{"formula": "thermal ALD of Ir on Ir(111) from Ir(Me-amd)(CO)2, then O2, then NH3", "case": "doses: 10 Pa for 2 s then 100 Pa for 10 s then 100 Pa for 10 s, with 5 s purges, Me-amd: N,N'-dimethylacetamidinate", "xc": "a mean-field microkinetic model on r2SCAN+rVV10//rev-vdW-DF2 (worse than guessing on published processes)", "remark": "this model missed its lab check; the model has no sink for the precursor's carbon, so any that stays limits growth; no growth of Ir, with solid C favoured; that may be false, as this functional puts deposition too far uphill; not yet steady", "net per-cycle Ir growth at 100 °C [atoms/nm²]": 0.039}